DFT results

According to DFT-r2SCAN, the neutral As vacancy in Ca2AlGeAs (No. 2) (vs. pure elements, 30 atoms/cell) has a defect formation enthalpy ΔHf of 3.36 eV.

At the DFT-r2SCAN level, Ti5Ru6Al (No. 71) shows an a of 4.313 Å, a lattice parameter b of 6.112 Å, a c-axis length of 12.95 Å, a ρ_calc of 8.491 g cm⁻³, a ⟨dNN⟩ of 2.619 Å and a shortest interatomic distance of 2.600 Å.